First-principles data

formula & symmetry & system & method & remark & result & experimental value \\
\hline
BaTaRuAs2 & I-4m2 & Ge substituting for As, 1 in 10 & r2SCAN+SOC & doubtful: it includes the strain energy of another functional's geometry & substitution energy E_sub 0.81 eV & - \\
As₄Ca₂MnPd₃ & P4̄m2 & - & DFT (r2SCAN) & - & density of electronic states g(E) within roughly 0.4 eV on either side of the Fermi level 0.350 states/eV per atom; DOS spin polarization near EF 2.05 %; largest single-site spin moment (m_max) 4.052 μ_B & - \\
Hf₃Mg₃Zr & P6₃/m & (0001) facet, 7.4 Å thick film & r2SCAN+SOC & - & specific surface energy 1.40 J m-2 & - \\
Mn₃Nb₂Pt & P6₃/mmc & Pd substitutional on Pt (Pd_Pt), on 1 of 6 sublattice sites & DFT (r2SCAN) & - & unit cell dimension a 4.782 Å; unit cell dimension c 8.304 Å; average nearest-neighbor distance at the 12-coordinate dopant site 2.686 Å; per-atom volume change ΔV/V0 -0.073 % & - \\
CaCu5-type Pt₅Sr & - & neutral Pt vacancy defect (v_Pt) (8-fold site), 36-atom supercell & DFT (PBEsol) & - & density of electronic states g(E) within roughly 0.4 eV on either side of the Fermi level 0.718 states/eV per atom & - \\
AuBaGeZn₂ & I4mm & Cd substitutional on Au (Cd_Au), on 1 of 5 sublattice sites & DFT (r2SCAN) & - & substitution energy E_sub 0.84 eV & - \\
Co₃Ge₂Zn₂ & - & (0001) thin film, thickness t ≈ 13 Å (ordered-cell indices), Ag substitution at the outermost Zn sites & hybrid DFT (HSE06) & - & work function Φ 3.83 eV & - \\
chalcopyrite As₂GaIn & - & (110) facet, 12.5 Å thick film & DFT (PBEsol) & - & theoretical VBM–CBM gap 0.75 eV & bulk Ga0.5In0.5As (alloy, F-43m): band gap 0.81 eV \\
Au₂Bi₂InSb & R3m & (112̄0) facet, 4.7 Å thick film & DFT (PBEsol) & - & valence band maximum below the vacuum level 4.08 eV & - \\
HgP2 & P63/mmc & - & DFT (r2SCAN) & doubtful: it includes the strain energy of another functional's geometry & ΔHf 0.04 eV per atom & - \\
double perovskite La₂MgO₆Pt & - & - & r2SCAN+D3(BJ)-ATM & doubtful & electron effective mass m* 1.76 m0 & - \\
La₆Pd₁₂PtZn₄ & Amm2 & middle dopant–dopant configuration & r2SCAN+rVV10 & - & density of electronic states g(E) within roughly 0.4 eV on either side of the Fermi level 0.381 states/eV per atom & - \\
SrBeSbH & P3m1 & (11-20) surface, 8.4 Å film & DFT (PBEsol) & - & specific surface energy 0.85 J m-2 & - \\
Cu₆MgSi₂ & P4/mmm & neutral Si vacancy defect (v_Si), 36-atom supercell & rev-vdW-DF2 & - & density of electronic states g(E) within roughly 0.4 eV on either side of the Fermi level 0.290 states/eV per atom & - \\
GaIr₆Ru & P4/mmm & neutral interstitial B (Bᵢ), 32-atom host supercell, chemical potentials taken from the elemental phases & rev-vdW-DF2 & doubtful: it includes the strain energy of another functional's geometry & formation energy 0.61 eV & - \\
tetragonal CoRh₂Sb & - & (100) facet, 7.9 Å thick film & SCAN+rVV10 & - & work function Φ 4.62 eV & - \\